Calculated properties

With PBEsol+U, we obtain for FeInO3 (space group #155) a total magnetic moment per atom of 0.00 Bohr magnetons per atom.